Calculated properties

Crystal & Space group & Method & Result \\
\hline
ordered NbIrSn$_{0.5}$Si$_{0.5}$ & Pm, monoclinic & r2SCAN & electrons per atom (filled shells, Sn 5p) 2.9; band centre from the valence band top (filled shells, Sn 5p) -2.96 eV; electrons per atom (filled shells, Si 3p) 2.9; band centre from the valence band top (filled shells, Si 3p) -3.06 eV \\
Cr1 Fe1 Ge1 Se4 & P4$_{1}$22, tetragonal & r2SCAN & electrons per atom (filled shells, Ge 4p) 2.1; electrons per atom (filled shells, Se 4p) 4.6; band centre from the Fermi level (filled shells, Se 4p) -3.63 eV \\
C18H20O8P2Pb & C2 & r2SCAN+rVV10 & electrons per atom (filled shells, C 2p) 2.9; band centre from the valence band top (filled shells, C 2p) -4.16 eV; electrons per atom (filled shells, P 3p) 1.6; band centre from the valence band top (filled shells, P 3p) -5.12 eV; electrons per atom (filled shells, O 2p) 4.8; band centre from the valence band top (filled shells, O 2p) -3.03 eV \\
TlCdPaBr6 & P-31c & r2SCAN+rVV10 & electrons per atom (filled shells, Pa 5f) 1.9; band centre from the valence band top (filled shells, Pa 5f) -1.51 eV; electrons per atom (filled shells, Br 4p) 5.3; band centre from the valence band top (filled shells, Br 4p) -4.14 eV \\